First-principles data

LaNiBi(111) surface (F$\bar{4}$3m), La-terminated, with Ni beneath, from the bulk band edges / r²SCAN / E$_{vac}$ − E$_{VBM}$ 2.54 eV
Sr5SeS4 (C2/m), Sr vacancy, site 2a at 0 0 0 / r2SCAN+rVV10 with HSE06 band edges / no. of unpaired e⁻ (charge +2) 0.00 / no. of unpaired e⁻ (charge -1) 1 / no. of unpaired e⁻ (charge -2) 0.00